DFT results

| crystal | symmetry | system | functional | result |
|---|---|---|---|---|
| cobalt nickel silicide (CoNiSi<sub>2</sub>) | Pmc2<sub>1</sub> | - | DFT (PBE) | cell length a 3.135 angstrom; unit cell dimension b 5.821 angstrom; lattice parameter c 5.239 angstrom; calculated density 6.038 g/cm^3; nearest-neighbor distance averaged over all atoms 2.277 angstrom; minimum distance between any two atoms 2.262 angstrom |
| As1 In3 Sb2 | Cm | As-site Se, site fraction 1/5 | DFT (PBE) | cell length a 7.994 angstrom; unit cell dimension b 13.80 angstrom; lattice parameter c 4.626 angstrom; mean dopant–neighbour distance over the 4 closest atoms 2.828 angstrom; change in average atomic volume 1.133 % |
| CdZn2Te3 | P3m1 | As substituting for Te (next to 1 Cd and 3 Zn), 16.7% As | DFT (PBE) | cell length a 4.394 angstrom; lattice parameter c 10.88 angstrom; mean dopant–neighbour distance over the 4 closest atoms 2.585 angstrom; change in average atomic volume -4.303 % |
| cadmium indium oxide (Cd<sub>2</sub>In<sub>2</sub>O<sub>5</sub>) | P-3m1 | - | PBE+D3(BJ) | cell length a 3.342 angstrom; lattice parameter c 12.47 angstrom; calculated density 7.357 g/cm^3; nearest-neighbor distance averaged over all atoms 2.242 angstrom; average layer-to-layer distance 12.47 angstrom |